Simulation summary

Crystal & Space group & System & Functional & Remark & ²⁷Al isotropic hyperfine coupling constant [MHz] & ²⁷Al anisotropic hyperfine constant b (A∥ = a + 2b) [MHz] \\
\hline
wurtzite AlN & P6$_3$mc & pair made of a substitutional Li impurity at the Al site and a substitutional S impurity at the N site, charge +2, spin 3/2, about C3v symmetry, nucleus: Al with 4 N at 1.85 to 1.94 Å and 1 Li at 2.58 Å, 1.94 Å from the atom with the most spin, mean of 3 alike & r2SCAN on HSE06 geometries & the ground state is unsure; the isotropic part lacks core polarization & -8.06 & 0.76 \\